r²SCAN predicts that a Ga atom (with a share of the trapped electrons; neighbours O at 1.87, 1.87 and 1.93 Å; nearest metal Zn at 2.32 Å; 3.42 Å from the defect) at an O vacancy holding one H (charge -1; as H on metal; the missing O was bonded to 1 In and 2 Zn; nearest metals Zn at 1.9 Å, In at 2.4 Å, Zn at 2.8 Å, Ga at 3.2 Å and Ga at 3.4 Å) in reduced-density amorphous InGaZnO4 (ρ = 5.24 g cm⁻³) (remark: a learned potential made the glass; metals trap two of the electrons, and in HSE06 such forms are almost never as stable as charge +1) has a change in s-orbital occupation in the atomic sphere relative to the same atom in the defect-free structure of 0.09.